Zn4Al in I4/m by r2SCAN meta-GGA → imaginary part of the interband dielectric function at 0.5 eV 126, imaginary part of the interband dielectric function at 0.75 eV 30, imaginary part of the interband dielectric function at 1 eV 12, imaginary part of the interband dielectric function at 1.25 eV 6.5, imaginary part of the interband dielectric function at 1.5 eV 4.1, imaginary part of the interband dielectric function at 2 eV 2.7
CoNi5Zn4 in P4/mmm by r2SCAN meta-GGA → imaginary part of the interband dielectric function at 0.5 eV 86, imaginary part of the interband dielectric function at 0.75 eV 50, imaginary part of the interband dielectric function at 1 eV 37, imaginary part of the interband dielectric function at 1.25 eV 30, imaginary part of the interband dielectric function at 1.5 eV 24, imaginary part of the interband dielectric function at 2 eV 16
YRu2Zn2B in P4/mmm by r2SCAN meta-GGA → imaginary part of the interband dielectric function at 0.5 eV 55, imaginary part of the interband dielectric function at 0.75 eV 40, imaginary part of the interband dielectric function at 1 eV 24, imaginary part of the interband dielectric function at 1.25 eV 15, imaginary part of the interband dielectric function at 1.5 eV 11, imaginary part of the interband dielectric function at 2 eV 16
Co3Ge in Cmcm by r2SCAN meta-GGA → imaginary part of the interband dielectric function at 0.5 eV 55, imaginary part of the interband dielectric function at 0.75 eV 37, imaginary part of the interband dielectric function at 1 eV 33, imaginary part of the interband dielectric function at 1.25 eV 26, imaginary part of the interband dielectric function at 1.5 eV 20, imaginary part of the interband dielectric function at 2 eV 20